DFT results

Task: estimate the HISS result for the (10-10) trigonal Rb2LiCrBr6 surface (P-3m1, no. 164) (d_slab = 6.3 Å).
Answer: ionisation energy 6.96 eV

Task: estimate the mTASK result for the (100) orthorhombic Al2BP3 surface (Imm2, no. 44) (d_slab = 7.2 Å).
Answer: ionisation energy 5.78 eV

Q: What does LDA give for the (10-10) trigonal Cd5ZnTe6 surface (P31m, no. 157) (d_slab = 20.4 Å)?
A: The ionisation energy is 5.32 eV.

Task: estimate the WC result for the (11-20) hexagonal KAuCl2 surface (P6_3/mmc, no. 194) (d_slab = 5.0 Å).
Answer: ionisation energy 5.96 eV

Task: estimate the LDA result for the (100) tetragonal Cd3Zn2SeTe4 surface (I-4m2, no. 119) (d_slab = 8.8 Å).
Answer: ionisation energy 5.43 eV

Task: estimate the LDA result for the (10-10) rhombohedral KYTe2 surface (R-3m, no. 166) (d_slab = 7.7 Å).
Answer: ionisation energy 4.68 eV

Q: What does rVV10 give for a 2D sheet of orthorhombic SiP2 (Pnma, no. 62) (3-layer-thick film)?
A: The ionisation energy is 5.67 eV.

Q: What does HSE06+D3(BJ) give for a 2D sheet of tetragonal UNI (P4/nmm, no. 129) (2-layer-thick film)?
A: The ionisation energy is 4.81 eV.